formula; space group; functional; ΔEf [eV atom⁻¹]
Mo2AsS2; P21/m; SevenNet-l3i5 (machine-learned potential); -0.61